rev-vdW-DF2//r2SCAN+rVV10 gives tris(cyclopentadienyl)lanthanum adsorbed on a full inhibitor layer of aniline (bound by aniline + OH* → C6H6N* + H2O; 4.2 per nm²) on amorphous HfO2 film surface with an areal OH density of 6.7/nm² (1.19 nm² supercell) (remark: not checked against measurements; one patch of a glass that a learned potential made) an energy of molecular adsorption, with negative values meaning bound of -0.76 eV.

r2SCAN+rVV10 predicts that tricarbonyl(trimethylenemethane)ruthenium adsorbed on a full inhibitor layer of methanesulfonic acid (bound by MeSO3H → CH3SO3* + ½ H2; 5.6 per nm²) on bare TiN(100) (1.78 nm² cell) (remark: not checked against measurements; its electronic state is in doubt) has an energy of molecular adsorption, with negative values meaning bound of -0.40 eV.